Compound & Symmetry & Case & Functional & Result \\
\hline
BCoNi (310) & P4/mbm & - & r2SCAN & surface energy per unit area 2.8 J/m^2 \\
Cu2MgGeO4 & C2/m & - & HSE06 & theoretical E$_{g}$^dir 2.46 eV; bandgap calculated with spin–orbit coupling (SOC) 2.17 eV \\
Ca$_{4}$O$_{13}$Sb$_{6}$ & Amm2 & - & HSE06 & net spin moment 0.0 μB per atom \\
F$_{6}$LiSb & R-3 & - & r2SCAN & r2SCAN-calculated ε$_{inf}$ 2.03 \\
Ba$_{4}$Bi$_{3}$KSr$_{3}$Te$_{3}$ & P2$_{1}$/m & - & r2SCAN+rVV10 & compression modulus 27 GPa \\
Ag$_{35}$Th & P-6m2 & - & r2SCAN & theoretical bandgap 0.0 eV \\
MoSi2-type AlAu$_{2}$ & - & - & PBEsol & net spin moment 0.0 μB per atom \\
KAlAs4 & Pnma & - & the study of doping limits (r2SCAN, against HSE06's band edges) & p-type Fermi-level pinning energy above the valence-band maximum 0.03 eV; E$_{CBM}$ − E$_{pin}$ for n-type doping -0.36 eV \\
Au$_{2}$Se$_{3}$Si & Cc & - & PBEsol & formation enthalpy -0.1 eV/atom \\
GaTe & R3m & elements: metals & r2SCAN+rVV10 & ΔE for the lowest-energy site swap of two unlike atoms 3.10 eV \\
La$_{2}$O$_{4}$Sr (111) & Fd-3m & - & r2SCAN & surface energy per unit area 1.0 J/m^2 \\
FO$_{3}$SiY & P-62c & - & r2SCAN & average volume per atom 12 Å³ per atom \\
KLaS$_{2}$ & R-3m & - & r2SCAN+rVV10 & volumetric mass density 3.51 g/cm^3; atomisation energy per atom 5.03 eV/atom \\
In$_{7}$MgSc$_{6}$Te$_{14}$ & R-3 & H in an interstitial position & r2SCAN+rVV10 & single-atom hydrogen binding energy in the host -1.09 eV; ΔV$_{rel}$(H_i) 17.4 Å^3; Δμ$_{tot}$ of the cell upon incorporation of a single H atom 0.00 μ_B \\
Sr4OsN4 & P-1 & - & r2SCAN & net spin moment 0.0 μB per atom \\
NbRh$_{5}$Se & P4/mmm & - & r2SCAN & shear modulus of elasticity 105 GPa; Young modulus 270 GPa \\